compound, space group, method, volume per atom [Å³/atom]
Pd2La2Te, P4/mbm, DFT (PBEsol), 24.0
SnHgCa, P63mc, DFT (PBEsol), 25.5
BaAu2AgGa, I-4m2, PET-OMAD-S (machine-learned potential), 23.0
Au4SrBa, Immm, PET-OMat-S (machine-learned potential), 28.0
Ca2Cs2AsSb, P4mm, r²SCAN-L, 39.8
LaYTa2O8, C2, SOGGA11, 13.5
Fe2Pt4Pd3, C2/m, SevenNet-0 (machine-learned potential), 14.7
La8Si7Ge, Cm, DFT (PBEsol), 24.9
Cu5Pt4, I4/mmm, r2SCAN meta-GGA, 13.4
Ti2HfIr2CoAl2, P-4m2, HSE06 hybrid DFT, 14.7
Al6Ti12C5N, P-31m, rMS-RPBEl, 13.9
BiSnCuTe3, P21/m, DFT (PBEsol), 29.4